DFT results

Formula & Symmetry & System & Theory & Result \\
\hline
In$_{3}$CdBa & I$\bar{4}$m2, #119 & +2% strain along [100], no Poisson relaxation & DFT (PBEsol) & density of states within about 0.2 eV of the Fermi level 0.351 states/eV per atom; energy relative to the unstrained cell 2.119 meV/atom; uniaxial stress, positive in tension 1.104 GPa \\
GaIn$_{2}$As$_{2}$Sb & P3m1, #156 & uniaxial [0001] strain of +1.6% & HSE12 & density of states within about 0.2 eV of the Fermi level 0.029 states/eV per atom \\